Relaxed structures from a DFT study of Be on Si's site next to P on C's site in SiC (P63mc); 4H polytype, on the Si site with 4 C at 1.89 to 1.90 Å and the C site with 4 Si at 1.89 Å

They can include metastable forms, forms that only their symmetry keeps from distorting, and reference structures, such as a clean host or a free molecule. Many lattices were held, and may come from another functional. Learned potentials proposed many of the starting structures, and made any amorphous part.

A supercell with the defect (1 Be, 79 C, 1 P and 79 Si atoms, charge +1), relaxed in r2SCAN:
160
Lattice="-6.1558 10.6622 0 7.6948 -2.6655 -10.0772 -12.3116 -5.3311 0" pbc="T T T"
Si -0.006 -5.311 -10.052
Si -1.535 -2.663 -10.072
Si 1.537 -2.664 -10.073
Si -6.163 -0.007 -10.054
Si -3.061 -0.009 -10.053
Si 0.003 -0.002 -10.073
Si -7.708 2.664 -10.053
Si -4.597 2.682 -10.07
Si -1.549 2.66 -10.072
Si -3.091 5.323 -10.074
Si -0.005 5.323 -10.076
Si 3.074 5.328 -10.076
C -6.152 -5.328 -8.197
C -3.069 -5.327 -8.204
C -7.703 -2.658 -8.206
C -4.609 -2.659 -8.205
C -1.537 -2.664 -8.185
C 1.54 -2.662 -8.184
C 4.617 -2.668 -8.197
C -9.237 0 -8.189
C -6.16 -0.001 -8.179
C -3.072 -0.002 -8.176
C 0.003 -0.001 -8.184
C 3.076 0.003 -8.196
C -10.772 2.657 -8.204
C -7.699 2.665 -8.178
C -4.62 2.666 -8.183
C -1.536 2.661 -8.178
C 1.538 2.665 -8.189
C -6.155 5.34 -8.175
C -3.08 5.337 -8.179
C -0.002 5.329 -8.189
Si -4.595 -6.23 -7.599
Si -3.076 -3.554 -7.562
Si -6.156 -3.527 -7.604
Si -7.7 -0.886 -7.559
Si -4.615 -0.887 -7.559
Si -1.535 -0.889 -7.551
Si 1.539 -0.886 -7.557
Si 4.609 -0.892 -7.591
Si -9.236 1.774 -7.557
Si -6.157 1.778 -7.551
Si -3.078 1.778 -7.554
Si 0.001 1.775 -7.555
Si 3.077 1.78 -7.566
Si -7.693 4.444 -7.553
Si -4.617 4.445 -7.552
Si -1.543 4.44 -7.558
Si 1.536 4.441 -7.559
Si -3.08 7.11 -7.555
Si -0.001 7.106 -7.566
Si 0.001 -3.548 -7.549
C -7.701 -6.221 -5.687
C -3.078 -3.553 -5.669
C -9.234 -3.549 -5.668
C -6.159 -3.514 -5.722
C -10.774 -0.888 -5.664
C -7.698 -0.884 -5.666
C -4.618 -0.884 -5.67
C -1.537 -0.891 -5.659
C 1.545 -0.884 -5.659
C -12.309 1.777 -5.667
C -9.232 1.778 -5.664
C -6.156 1.778 -5.66
C -3.079 1.776 -5.66
C 0 1.776 -5.66
C -10.74 4.428 -5.716
C -7.69 4.444 -5.666
C -4.614 4.444 -5.659
C -1.539 4.443 -5.661
C -6.151 7.113 -5.655
C -3.071 7.116 -5.656
Si -6.124 -5.309 -5.273
Si -7.703 -2.655 -5.051
Si -10.768 2.661 -5.05
Si -9.23 -5.318 -5.045
Si -4.612 -2.663 -5.044
Si -1.539 -2.668 -5.041
Si -9.235 0.002 -5.042
Si -6.156 0.001 -5.039
Si -3.08 -0.005 -5.046
Si 0 0 -5.041
Si -13.837 2.667 -5.044
Si -7.693 2.669 -5.036
Si -4.616 2.664 -5.038
Si -1.541 2.663 -5.042
Si 1.535 2.668 -5.041
Si -9.223 5.338 -5.027
Si -6.153 5.331 -5.039
Si -3.075 5.332 -5.041
Si 0 5.328 -5.042
Si -4.611 8.002 -5.035
C -9.247 -5.326 -3.15
C -10.778 -2.663 -3.15
C -4.651 -2.652 -3.175
C -7.726 -2.615 -3.155
C -12.313 -0.002 -3.151
C -9.233 0.005 -3.155
C -6.16 0.006 -3.151
C -3.091 -0.008 -3.157
C -0.008 -0.006 -3.152
C -10.744 2.63 -3.154
C -4.614 2.664 -3.15
C -1.546 2.66 -3.154
C -9.222 5.312 -3.16
C -6.148 5.327 -3.151
C -3.079 5.332 -3.152
C -7.697 7.988 -3.152
C -13.847 2.667 -3.147
C -7.688 2.659 -3.149
P -12.126 5.461 -3.111
C -4.608 8.001 -3.147
Si -10.794 -4.437 -2.515
Si -12.317 -1.784 -2.52
Si -6.153 -1.772 -2.51
Si -3.075 -1.799 -2.511
Si -9.252 -1.747 -2.519
Si -13.851 0.871 -2.513
Si -10.755 0.866 -2.518
Si -7.694 0.89 -2.517
Si -4.623 0.884 -2.519
Si -1.542 0.878 -2.517
Si -6.153 3.548 -2.518
Si -3.079 3.548 -2.519
Si -15.382 3.56 -2.502
Si -9.213 3.563 -2.51
Si -7.689 6.21 -2.512
Si -4.614 6.222 -2.515
Si -6.153 8.88 -2.518
Si -7.831 -4.319 -2.433
Si -12.266 3.388 -2.431
Be -10.38 6.416 -2.342
C -10.776 -4.444 -0.626
C -12.312 -1.778 -0.63
C -9.235 -1.771 -0.626
C -6.161 -1.775 -0.618
C -13.85 0.888 -0.625
C -10.767 0.887 -0.626
C -7.694 0.889 -0.622
C -4.618 0.887 -0.626
C -1.541 0.885 -0.629
C -12.305 3.532 -0.579
C -9.231 3.548 -0.618
C -15.386 3.557 -0.614
C -6.156 3.553 -0.625
C -3.079 3.553 -0.628
C -13.87 6.238 -0.578
C -10.753 6.224 -0.601
C -7.694 6.213 -0.623
C -4.619 6.221 -0.628
C -9.236 8.881 -0.626
C -6.159 8.878 -0.629
Si -10.771 -2.662 -0.007
Si -12.307 0.001 -0.008
Si -3.084 -0.004 -0.006
Si -4.62 2.666 -0.007
Si -1.541 2.665 -0.01
Si -6.158 5.328 0
Si -3.085 5.332 -0.009
Si -6.161 10.653 -0.008
